DFT results

When neutral antisite Sb on the vanadium sublattice in VPd6Sb (vanadium palladium antimonide) [P4/mmm] (32-atom host supercell) is calculated with DFT (r2SCAN), the average outward displacement of the defect's nearest neighbors is 0.047 Å and the maximum atomic displacement in the host lattice is 0.062 Å. We ran DFT (r2SCAN) on a neutral O vacancy (site 2 of 5) in Y3WO7 [C2221] (44-atom cell) and found that its average outward displacement of the defect's nearest neighbors is -0.547 Å and its maximum atomic displacement in the host lattice is 0.576 Å. When a neutral Ag vacancy (14-fold site) in Sr-Ag-Ga compound SrAg8Ga4 [C2/m] (26-atom host supercell) is calculated with DFT (r2SCAN), the average outward displacement of the defect's nearest neighbors is -0.021 Å and the maximum atomic displacement in the host lattice is 0.080 Å. When neutral antisite vanadium on the Ru sublattice in V-Ru-Zn compound VRu2Zn [P4/mmm] (32-atom host supercell) is calculated with DFT (r2SCAN), the average outward displacement of the defect's nearest neighbors is 0.007 Å and the maximum atomic displacement in the host lattice is 0.054 Å. When neutral antisite K on the Ac sublattice in KAcCl4 (potassium actinium chloride) [P4/mmm] (24-atom host supercell) is calculated with DFT (r2SCAN), the average outward displacement of the defect's nearest neighbors is 0.167 Å and the maximum atomic displacement in the host lattice is 0.168 Å. We ran DFT-PBEsol on neutral antisite Ni on the Ag sublattice in Ni-Ag compound Ni7Ag2 [P-31m] (27-atom host supercell) and found that its average outward displacement of the defect's nearest neighbors is -0.048 Å and its maximum atomic displacement in the host lattice is 0.053 Å. We ran DFT-PBEsol on a neutral Si vacancy (8-fold site) in Ca2ScPt4Si3 [C222] (30-atom cell) and found that its average outward displacement of the defect's nearest neighbors is 0.090 Å and its maximum atomic displacement in the host lattice is 0.273 Å. We ran DFT (r2SCAN) on a neutral Si vacancy in VTa2C2Si [I4mm] (30-atom host supercell) and found that its average outward displacement of the defect's nearest neighbors is -0.023 Å and its maximum atomic displacement in the host lattice is 0.087 Å. We ran DFT-PBEsol on a neutral Cu vacancy (next to 6 Co and 6 Cu) in Ru-Co-Cu compound RuCo3Cu2 [Amm2] (36-atom host supercell) and found that its average outward displacement of the defect's nearest neighbors is -0.026 Å and its maximum atomic displacement in the host lattice is 0.045 Å. We ran DFT (r2SCAN) on a neutral Pt-on-Al antisite in Pt5AlSi [P4/mmm] (28-atom cell) and found that its average outward displacement of the defect's nearest neighbors is 0.021 Å and its maximum atomic displacement in the host lattice is 0.101 Å. We ran DFT (r2SCAN) on a neutral Ra vacancy in Ra-Zn-Bi compound Ra2ZnBi2 [C2/c] (30-atom host supercell) and found that its average outward displacement of the defect's nearest neighbors is -0.118 Å and its maximum atomic displacement in the host lattice is 0.944 Å. When a neutral Zr vacancy in Zr-Fe-Ni compound Zr2Fe3Ni [P6_3/mmc] (36-atom host supercell) is calculated with DFT-PBEsol (remark: doubtful), the average outward displacement of the defect's nearest neighbors is -0.048 Å and the maximum atomic displacement in the host lattice is 0.439 Å. We ran DFT (r2SCAN) on a neutral Ti-on-In antisite in Ti3In [Fm-3m] (32-atom cell) (remark: doubtful) and found that its average outward displacement of the defect's nearest neighbors is -0.067 Å and its maximum atomic displacement in the host lattice is 0.067 Å. When a neutral Ta vacancy in WTaCN [P-6m2] (32-atom host supercell) is calculated with DFT (r2SCAN), the average outward displacement of the defect's nearest neighbors is 0.060 Å and the maximum atomic displacement in the host lattice is 0.105 Å. We ran DFT-PBEsol on a neutral Ga vacancy (6-fold site) in MnFe6Ga6 [Immm] (26-atom cell) and found that its average outward displacement of the defect's nearest neighbors is -0.022 Å and its maximum atomic displacement in the host lattice is 1.253 Å. When a neutral Ba vacancy in Ba-Pd-Al compound BaPd2Al5 [Immm] (32-atom host supercell) is calculated with DFT (r2SCAN), the average outward displacement of the defect's nearest neighbors is -0.043 Å and the maximum atomic displacement in the host lattice is 0.118 Å.